{"formula": "α-cristobalite SiO2(101) surface with a single-silanol density of 4.9 nm⁻²", "case": "reaction O-Hf(C5H5)(NMe2)2* + N2H4 → O-Hf(C5H5)(NMe2)(NHNH2)* + HNMe2 (co-reactant's ligand exchange; following O-H* + HfCp(NMe2)3 → O-Hf(C5H5)(NMe2)2* + HNMe2; the grafted Hf is bonded to one O of the surface), 1.63 nm² surface cell", "xc": "ωB97M-V//r2SCAN+rVV10", "remark": "r2SCAN+rVV10 missed its lab check on barriers; a lower path may exist", "activation energy from the adsorbed state [eV]": 1.28, "TS energy vs. separated reactants [eV]": 0.46, "Eb,rev referenced to the adsorbed products [eV]": 1.07}
{"formula": "hydroxylated m-HfO2(-111) with 2.3 terminal and 2.3 bridging OH per nm²", "case": "reaction OH* + N2H4 → NHNH2* + H2O (surface group's replacement), 1.31 nm² supercell", "xc": "r2SCAN+rVV10", "remark": "not checked against measurements; the barrier may be largely the molecule's release from another site", "activation energy from the adsorbed state [eV]": 0.86, "energy of the transition state with respect to the infinitely separated reactants [eV]": -0.92, "reverse activation barrier Ea,r with respect to the adsorbed products [eV]": 0.06, "overall Ea (max. rise from any state to a later state, incl. desorption) [eV]": 1.55}
{"formula": "hydroxylated rutile SnO2(110), with 4.7 terminal OH and 4.7 bridging OH per nm²", "case": "reaction O-H* + Si2Cl6 → O-Si(SiCl3)Cl2* + HCl (first ligand exchange; SiCl3 = trichlorosilyl), 1.29 nm² cell", "xc": "r2SCAN+rVV10", "remark": "this method missed its lab check on barriers; a barrierless path may exist; sensitive to the slab's thickness", "activation energy from the adsorbed state [eV]": 0.39, "TS energy vs. separated reactants [eV]": -0.13, "Eb,rev referenced to the adsorbed products [eV]": 0.60, "effective energy barrier including the desorption step (largest climb from any state to any later state) [eV]": 0.39}
{"formula": "adsorbate-free TiN(111) ending in a top layer of Ti", "case": "etch step CHF3(g) → CHF2 (on 3 Ti) + F (on 3 Ti) (CHF3 breaking its C-F bond), 0.93 nm² surface cell", "xc": "rev-vdW-DF2//r2SCAN+rVV10", "remark": "not checked against measurements; its electronic state is in doubt; r2SCAN+rVV10's magnetism here may be an artefact", "activation energy from the adsorbed state [eV]": 0.37, "ETS relative to the separated reactants [eV]": 0.21, "reverse activation energy [eV]": 3.75, "overall energy barrier (largest energy rise from any state to any later state) [eV]": 0.37}
{"formula": "bare AlN film surface, (10-10) orientation", "case": "reaction MeOH → OMe* + H* (dissociative adsorption), 0.93 nm² surface cell", "xc": "r2SCAN+rVV10", "remark": "this method missed its lab check on barriers", "activation energy from the adsorbed state [eV]": 0.08, "TS energy vs. separated reactants [eV]": -1.55, "reverse activation energy [eV]": 1.57}
{"formula": "hydroxylated anatase TiO2(001), with 4.7 terminal OH per nm²", "case": "reaction O-H* + O-Ti(OMe)3* → (O)2Ti(OMe)2* + MeOH (later ligand exchange; following O-H* + Ti(OMe)4 → O-Ti(OMe)3* + MeOH; the grafted Ti is bonded to one O and one OH of the surface), 1.28 nm² cell", "xc": "ωB97M-V//r2SCAN+rVV10", "remark": "r2SCAN+rVV10 missed its lab check on barriers; may be largely strain", "forward reaction barrier, Ea,fwd [eV]": 0.81, "Eb,rev referenced to the adsorbed products [eV]": 0.06}
{"formula": "bare Cu2O(111)", "case": "etch step COF2(g) → COF (on 1 Cu and 1 O) + F (on 2 Cu), with the surface's Cu-Cu formed, and Cu-Cu, Cu-Cu, Cu-O and Cu-O parted (COF2 breaking its C-F bond), 1.24 nm² cell", "xc": "rev-vdW-DF2//r2SCAN+rVV10", "remark": "not checked against measurements; the path starts from an adduct; the reference surface relaxed to a lower form; the saddle covers only a later part of the step; the surface is metastable, as it has a lower form", "activation energy from the adsorbed state [eV]": 0.20, "ETS relative to the separated reactants [eV]": -0.38, "overall energy barrier (largest energy rise from any state to any later state) [eV]": 0.20}
{"formula": "InP (110) surface, otherwise clean", "case": "reaction Ga(C2H5)2* → GaC2H5* + H* + C2H4(g) (β-hydride elimination; the group's β H atom goes to a surface In atom that is bonded to its site) at two bonded surface atoms (In-H and P-Ga(C2H5)2), 1.47 nm² surface cell", "xc": "HSE06-D3(BJ)//r2SCAN+rVV10", "remark": "not checked against measurements", "activation energy from the start of the reaction path [eV]": 1.86, "Eb,rev referenced to the adsorbed products [eV]": 0.15, "effective energy barrier including the desorption step (largest climb from any state to any later state) [eV]": 2.07}
{"formula": "InAs (110) surface, otherwise clean", "case": "reaction CH3* → CH2* + H* (decomposition of an adsorbed fragment; the group's H moves to a surface As atom that is bonded to its site, and its C atom bonds to a surface In atom that is two bonds from its site) at two bonded surface atoms (In-CH3 and As-H), 1.57 nm² surface cell", "xc": "RPBE//r2SCAN+rVV10", "remark": "r2SCAN+rVV10 missed its lab check on barriers", "forward reaction barrier, Ea,fwd [eV]": 3.27, "reverse activation energy [eV]": 1.38}
{"formula": "OH-functionalized amorphous Ta2O5 (4.7 groups/nm²)", "case": "reaction O-TaCl4* + H2O → O-TaCl3(OH)* + HCl (co-reactant's ligand exchange; following O-H* + TaCl5 → O-TaCl4* + HCl; the grafted Ta is bonded to one O of the surface; one surface proton has also moved), 1.27 nm² supercell", "xc": "rev-vdW-DF2//r2SCAN+rVV10", "remark": "r2SCAN+rVV10 missed its lab check on barriers; one patch of a glass that a learned potential made; the barrier may be largely the molecule's release from another site; the reference surface relaxed to a lower form", "activation energy from the adsorbed state [eV]": 0.88, "energy of the transition state with respect to the infinitely separated reactants [eV]": 0.02, "reverse activation barrier Ea,r with respect to the adsorbed products [eV]": 0.15, "overall Ea (max. rise from any state to a later state, incl. desorption) [eV]": 1.19}
{"formula": "α-AlF3(01-12) with one extra AlF3 formula unit", "case": "ligand transfer F* + Al(CH3)3 → CH3* + AlF(CH3)2, which hands CH3 to the added Al atom (originally bonded to 5 F; already with 2 CH3 in place of as many F), 1.92 nm² surface cell", "xc": "rev-vdW-DF2//r2SCAN+rVV10", "remark": "r2SCAN+rVV10 missed its lab check on barriers; a lower path may exist; other bonds change too; the saddle may be that of another motion", "activation energy from the adsorbed state [eV]": 1.76, "ETS relative to the separated reactants [eV]": 0.08, "reverse barrier height referenced to the adsorbed products [eV]": 0.99}
{"formula": "otherwise clean GaAs(001)-c(4×4)β", "case": "reaction C(CH3)3* → H* + CH2C(CH3)2(g) (β-hydride elimination; the group's β H atom goes to a surface As atom that is two bonds from its site) at the two atoms of one dimer (As-C(CH3)3 and bare As), middle dimer in its block, cell area 1.28 nm²", "xc": "RPBE//r2SCAN+rVV10", "remark": "not checked against measurements; a higher saddle may lie on the way; the saddle covers only part of the step", "forward reaction barrier, Ea,fwd [eV]": 0.96}
{"formula": "(0001) surface of β-Si3N4 covered with NH2 (6.0 nm⁻²) and NH (6.0 nm⁻²)", "case": "reaction N-H* + N-Mg(C5H5)* → (N)2Mg* + CpH (later ligand exchange; following N-H* + MgCp2 → N-Mg(C5H5)* + CpH; the grafted Mg is bonded to one N and two NH2 of the surface), 1.50 nm² supercell", "xc": "HSE06-D3(BJ)//r2SCAN+rVV10", "remark": "r2SCAN+rVV10 missed its lab check on barriers", "barrier height ΔE‡ [eV]": 1.61, "reverse activation barrier Ea,r with respect to the adsorbed products [eV]": 0.30, "overall Ea (max. rise from any state to a later state, incl. desorption) [eV]": 1.94}
{"formula": "hydroxylated hexagonal La2O3(0001), with 10.0 OH per nm²", "case": "reaction O-La(iPrCp)2* + H2O → O-La(iPrCp)(OH)* + iPrCpH (co-reactant's ligand exchange; following O-H* + La(iPrCp)3 → O-La(iPrCp)2* + iPrCpH; the grafted La is bonded to one O and two OH of the surface), 1.20 nm² cell", "xc": "RPBE//r2SCAN+rVV10", "remark": "r2SCAN+rVV10 missed its lab check on barriers; the barrier may be largely the molecule's release from another site", "activation energy from the adsorbed state [eV]": 0.58, "TS energy vs. separated reactants [eV]": 0.41, "Eb,rev referenced to the adsorbed products [eV]": 0.28}
{"formula": "germanium (100)-(2×1) surface passivated with one OH and one H per dimer, OH groups in a line on one side of the dimer row", "case": "reaction O-H* + MgCp2 → O-Mg(C5H5)* + CpH (first ligand exchange), 1.28 nm² surface cell", "xc": "r2SCAN+rVV10", "remark": "this method missed its lab check on barriers; a higher saddle may lie on the way", "activation energy from the adsorbed state [eV]": 0.41, "TS energy vs. separated reactants [eV]": -0.62, "Eb,rev referenced to the adsorbed products [eV]": 0.33, "effective energy barrier including the desorption step (largest climb from any state to any later state) [eV]": 0.43}
{"formula": "fluorinated α-Al2O3(0001), with 15.3 F per nm²", "case": "ligand transfer F* + AlCl(CH3)2 → CH3* + AlFCl(CH3), which hands CH3 to a top Al atom (originally bonded to 3 O and 3 F; already with 2 CH3 in place of as many F), 1.37 nm² cell", "xc": "ωB97M-V//r2SCAN+rVV10", "remark": "r2SCAN+rVV10 missed its lab check on barriers; a higher saddle may lie on the way; a lower path may exist; a surface atom is also pulled from its site; other bonds change too", "activation energy from the adsorbed state [eV]": 1.10, "ETS relative to the separated reactants [eV]": 0.60, "reverse activation energy from an intermediate [eV]": 0.19, "overall activation barrier including product desorption (maximum energy increase from any state to a subsequent one) [eV]": 2.16}